- NpSrNaBr$_{6}$ in P-31c, No. 163: r2SCAN+rVV10 shifted to the HSE06 gap onset of direct absorption at 1 per μm 4.93 eV, calculated onset above band gap 1.17 eV, onset of direct absorption at 10 per μm 5.08 eV, direct absorption at 589 nm 0.00 per μm, efficiency of an ideal solar cell 0.5 μm thick by direct absorption 0.0 %
- CuBF4 in P21/c: r2SCAN shifted to the HSE06 gap onset of direct absorption at 1 per μm 3.49 eV, calculated onset above band gap 0.11 eV, onset of direct absorption at 10 per μm 3.96 eV, direct absorption at 589 nm 0.00 per μm, efficiency of an ideal solar cell 0.5 μm thick by direct absorption 1.2 %
- CuCaKH$_{4}$ in P2$_{1}$/m, No. 11: r2SCAN shifted to the HSE06 gap onset of direct absorption at 1 per μm 3.85 eV, calculated onset above band gap 0.07 eV, onset of direct absorption at 10 per μm 4.20 eV, direct absorption at 589 nm 0.00 per μm, efficiency of an ideal solar cell 0.5 μm thick by direct absorption 0.1 %
- UO$_{2}$Cl in Cmcm, No. 63: r2SCAN+rVV10 shifted to the HSE06 gap onset of direct absorption at 1 per μm 3.52 eV, calculated onset above band gap 0.25 eV, onset of direct absorption at 10 per μm 4.09 eV, direct absorption at 589 nm 0.00 per μm, efficiency of an ideal solar cell 0.5 μm thick by direct absorption 1.4 %